DFT results

[PBE0-D3(BJ)//ωB97X-D3(BJ)] the gas-phase dissociative ionization e⁻ + SnHEt2 → SnHEt⁺ + C2H5 + 2 e⁻ (remark: not checked against measurements): thermochemical threshold energy at 0 K = 9.29 eV
[CCSD(T)//ωB97X-D3(BJ)] dissociative ionization of gaseous CoF(OH) to CoF⁺ + OH + 2e⁻ by electron impact (remark: not checked against measurements): thermochemical threshold energy at 0 K = 13.00 eV
[r2SCAN-D4//ωB97X-D3(BJ)] gas-phase dissociative ionization e⁻ + Si(NH2)(OMe)2 → Si(NH2)(OMe) + OCH3⁺ (rearranged) + 2 e⁻ (remark: not checked against measurements): thermochemical threshold energy at 0 K = 10.28 eV
[B2GP-PLYP-D3(BJ)//ωB97X-D3(BJ)] the gas-phase dissociative ionization e⁻ + CClBr2I → CClBr2⁺ + I + 2 e⁻ (remark: this method's mean absolute error is over its lab check's limit): thermochemical threshold energy at 0 K = 9.48 eV